{"formula": "vacancy-compensated Gd-doped Pca2₁ HfO₂, Gd on 6.25% of cation sites and vacancies on 1.56% of O sites", "case": "(001) film, 0% biaxial strain, Hf₃₀Gd₂O₆₃ SQS cell, single domain, axis 1 = long axis, axis 3 ∥ P (fluorite reference)", "xc": "PBEsol", "remark": "not checked against measurements", "elastic tensor component C44 [GPa]": 85, "elastic tensor component C55 [GPa]": 80, "elastic tensor component C66 [GPa]": 117}
{"formula": "polar orthorhombic (Pca21) Hf0.5Zr0.5O2 with uncompensated vacancies on 1.56% of the O sites", "case": "(001) film at -2% biaxial strain, one quasi-random Hf16Zr16O63 cell, single domain, axis 1 the long one and 3 along the polarization as counted from fluorite", "xc": "PBEsol", "remark": "not checked against measurements", "elastic tensor component C44 [GPa]": 89, "elastic tensor component C55 [GPa]": 99, "elastic tensor component C66 [GPa]": 145}